Computed values

Au2CuSn3(1 0 0) surface (C2/m, no. 12), 13.0 Å slab / DFT (PBEsol) / surface energy: 0.93 J m⁻²
W3Cr2 (P4/mmm), (110) surface, 6.4 Å film / r2SCAN meta-GGA / surface energy: 3.55 J m⁻²
Heusler NbNi2Ga(1 1 0) surface, 4.2 Å slab / vdW-DF-cx (remark: doubtful: it includes the strain energy of another functional's geometry) / surface energy: 2.32 J m⁻²
Ca3STe2 (P63/mmc), (10-10) surface, 3.7 Å film / HSE06 hybrid DFT / surface energy: 0.64 J m⁻²
TiAuAl (P63/mmc), (11-20) surface, 8.8 Å film / HSE06 hybrid DFT (remark: doubtful: it includes the strain energy of another functional's geometry) / surface energy: 1.78 J m⁻²
ordered ZnS0.2Te0.8(1 0 0) surface (Imm2, no. 44), 4.2 Å slab / r2SCAN meta-GGA / surface energy: 0.26 J m⁻²
Y2IrGa3 (P63/mmc), (10-10) surface, 9.4 Å film / DFT (PBEsol) / surface energy: 1.26 J m⁻²
Rb2TeCl6(1 0 1) surface (I4/m, no. 87), 5.9 Å slab / PET-MAD-S 1.6+D3(BJ) (machine-learned potential) / surface energy: 0.15 J m⁻²
YScZnIn(1 1 0) surface (F-43m, no. 216), 7.5 Å slab / MS1 (remark: doubtful: it includes the strain energy of another functional's geometry) / surface energy: 1.10 J m⁻²
CuAl2Se3I (Cm), (010) surface, 7.8 Å film / r2SCAN meta-GGA / surface energy: 0.47 J m⁻²
ZrPd2Si2(0 1 0) surface (Cmc21, no. 36), 5.6 Å slab / GAM (remark: doubtful: it includes the strain energy of another functional's geometry) / surface energy: 1.68 J m⁻²
Mg2HfGa5(1 0 0) surface (I4/mmm, no. 139), 6.0 Å slab / DFT (PBEsol) / surface energy: 1.07 J m⁻²
IrPtSn4(1 0 1) surface (P4/mmm, no. 123), 11.1 Å slab / HSE06 hybrid DFT (remark: doubtful: it includes the strain energy of another functional's geometry) / surface energy: 0.72 J m⁻²
SrPdCuAsSb(1 0 0) surface (P4/nmm, no. 129), 6.8 Å slab / vdW-DF3-opt1 (remark: doubtful: it includes the strain energy of another functional's geometry) / surface energy: 0.88 J m⁻²
Cs2CdGeTe4(1 0 0) surface (I-42m, no. 121), 4.5 Å slab / WC (remark: doubtful: it includes the strain energy of another functional's geometry) / surface energy: 0.22 J m⁻²
NbFeIrAl (F-43m), (110) surface, 8.6 Å film / DFT (PBEsol) (remark: doubtful) / surface energy: 2.26 J m⁻²